Simulation summary

compound & space group & system & functional & average nearest-neighbor distance ⟨d_NN⟩ [Å] & slab thickness d between the centres of the outermost atoms [Å] & shortest interatomic distance d_min [Å] \\
\hline
hexagonal Mg3PtAl3Ge2 & No. 189 & (10-10) slab, 11.7 Å thick & DFT-r2SCAN & 2.608 & 10.24 & 2.506 \\